Simulation summary

The reaction MoF6 → MoF4* + F* + F* (in which further bonds part too) on bare tantalum(110) (1.23 nm² supercell) was studied in optB88-vdW//r2SCAN+rVV10 (remark: r2SCAN+rVV10 missed its lab check on barriers; a higher saddle may lie on the way; a lower path may exist; from a constrained structure, not a true saddle; its electronic state is in doubt; other bonds change too; the path was followed in a higher electronic state), where its transition-state energy referenced to the reactants at infinite separation equals -3.39 eV.
Within rev-vdW-DF2//r2SCAN+rVV10, the reaction F* + MoCl5 → Cl* + MoFCl4 at a full inhibitor layer of aniline (bound by aniline → aniline*; 0.9 per nm²) on Al2O3 (amorphous, 7.2 surface F per nm²) (1.11 nm² supercell) (remark: not checked against measurements; from a constrained structure, not a true saddle; one patch of a glass that a learned potential made; the products lie above the transition state; the slab has a lower form) is found to have a transition-state energy referenced to the reactants at infinite separation of -0.18 eV and a ΔE_TS, inhibited minus uninhibited surface, each at its best site of 0.17 eV.
The reaction [C6H5N]H* + Cu(hfac)2 → [C6H5N]Cu(hfac)* + Hhfac (Cu(hfac)2 = bis(hexafluoroacetylacetonato)copper) at a full inhibitor layer of aniline (bound by aniline → C6H6N* + ½ H2; 5.4 per nm²) on bare copper(111) (1.48 nm² supercell) was studied in optB88-vdW//r2SCAN+rVV10 (remark: not checked against measurements; a lower path may exist; from a constrained structure, not a true saddle), where its transition-state energy referenced to the reactants at infinite separation equals 4.99 eV.
Within rev-vdW-DF2//r2SCAN+rVV10, the reaction HfCl4 → HfCl3* + Cl* at a full inhibitor layer of pinacolborane (bound by HBpin → BC6H12O2* + ½ H2; 2.7 per nm²), less one molecule per cell, on bare tungsten(110) (1.48 nm² supercell) (remark: not checked against measurements; the inhibitors move aside, over an unknown barrier) is found to have a transition-state energy referenced to the reactants at infinite separation of -2.50 eV, a barrier height measured from the adsorbed state of 0.20 eV, a ΔE_TS, inhibited minus uninhibited surface, each at its best site of 0.12 eV and a reaction energy before product desorption, relative to the separated reactants of -2.51 eV.
The reaction [C2H6N]* + Ru(tmm)(CO)3 → [C2H6N]Ru(tmm)(CO)2* + CO (Ru(tmm)(CO)3 = tricarbonyl(trimethylenemethane)ruthenium) at a full inhibitor layer of (dimethylamino)trimethylsilane (bound by SiMe3(NMe2) → SiC3H9* + C2H6N*; 0.7 per nm²) on dried non-crystalline SiO2 featuring exposed, strained Si sites and free OH groups at an areal density of 1.4 nm⁻² (1.45 nm² supercell) was studied in ωB97M-V//r2SCAN+rVV10 (remark: not checked against measurements; an unconfirmed saddle; one patch of a glass that a learned potential made; the slab has a lower form), where its transition-state energy referenced to the reactants at infinite separation equals 1.39 eV and its barrier height measured from the adsorbed state equals 2.20 eV.
The reaction MoCl5 → MoCl4* + Cl* at a full inhibitor layer of acetylacetone (enol) (bound by Hacac + OH* → C5H7O2* + H2O; 3.3 per nm²) on amorphous HfO2 with 6.7×10¹⁴ OH/cm² (1.19 nm² supercell) was studied in rev-vdW-DF2//r2SCAN+rVV10 (remark: not checked against measurements; one patch of a glass that a learned potential made; the top may be a constrained point on the way into the layer; the top of the way in, as none of the reaction's own was located), where its transition-state energy referenced to the reactants at infinite separation equals 1.53 eV and its ΔE_TS, inhibited minus uninhibited surface, each at its best site equals 3.69 eV.
Within optB88-vdW//r2SCAN+rVV10, the reaction Mo(CO)6 → Mo(CO)5* + CO* on clean CoSi2(111) whose top three atomic planes are Si, Co and Si, in that order (1.10 nm² supercell) (remark: r2SCAN+rVV10 missed its lab check on barriers; a higher saddle may lie on the way; other bonds change too) is found to have a transition-state energy referenced to the reactants at infinite separation of -0.07 eV.
The reaction Ru(EtCp)2 → Ru(EtCp)* + EtCp* (Ru(EtCp)2 = bis(ethylcyclopentadienyl)ruthenium) at a full inhibitor layer of trimethoxy(propyl)silane (bound by Si(nPr)(OMe)3 → SiC6H15O3* + ½ H2; 1.4 per nm²), less one molecule per cell, on bare cobalt(0001) (1.47 nm² supercell) was studied in optB88-vdW//r2SCAN+rVV10 (remark: not checked against measurements; from a constrained structure, not a true saddle), where its transition-state energy referenced to the reactants at infinite separation equals 0.42 eV and its ΔE_TS, inhibited minus uninhibited surface, each at its best site equals 0.87 eV.